DFT results

We ran HSE06 hybrid DFT on Cd substituting for Ta in AlB2-type TaB2 (P6/mmm) (1 in 24) and found that its substitution energy is 4.74 eV. When Co substituting for Fe in monoclinic FeAsO4 (P21/c) (1 in 8) is calculated with r2SCAN meta-GGA (remark: not the ground state), the substitution energy is 1.60 eV. We ran r2SCAN meta-GGA on a Si dopant on a Ge site (4-fold site) in Ca2Pd4SnGe3 (No. 115) (1 in every 12 substituted) and found that its substitution energy is 0.02 eV. We ran r²SCAN+rVV10 on Co substituting for Ni in CaNiN (P42/mmc) (1 in 8) (remark: doubtful: it includes the strain energy of another functional's geometry) and found that its substitution energy is 0.22 eV. We ran vdW-DF-C09 on a Zn dopant on a Tl site in Tl2CrFeF6 (No. 139) (1 in every 6 substituted) (remark: doubtful: it includes the strain energy of another functional's geometry) and found that its substitution energy is 1.77 eV. We ran r2SCAN meta-GGA on Sr substituting for Ba (6-fold site) in Ba2TiO4 (P21/c) (1 in 8) and found that its substitution energy is 0.10 eV. When an I dopant on a Se site (site 2 of 4) in In5Ga3Te4Se4 (No. 156) (1 in every 12 substituted) is calculated with HSE06+D3(BJ) (remark: doubtful: it includes the strain energy of another functional's geometry), the substitution energy is 0.94 eV. We ran DFT (PBEsol) on a Sc dopant on a Ga site in wolframite-type GaTaO4 (1 in every 4 substituted) and found that its substitution energy is -4.39 eV. When an As dopant on a Si site (site 4 of 4) in Co5Ni3Si4 (No. 6) (1 in every 8 substituted) is calculated with r²SCAN+rVV10 (remark: doubtful: it includes the strain energy of another functional's geometry), the substitution energy is 1.11 eV. We ran r2SCAN meta-GGA on a vanadium dopant on a Ti site (next to 8 Ir and 4 Ti) in Ti5MnIr6 (No. 10) (1 in every 10 substituted) (remark: not the ground state) and found that its substitution energy is 0.73 eV. We ran r²SCAN+SOC on a Bi dopant on an Ag site in Ti2Ag (No. 139) (1 in every 9 substituted) and found that its substitution energy is 0.20 eV. We ran HSE06+D3(BJ) on a Pb dopant on an In site (site 1 of 4) in In4Se3S (No. 160) (1 in every 16 substituted) (remark: doubtful: it includes the strain energy of another functional's geometry) and found that its substitution energy is 1.67 eV.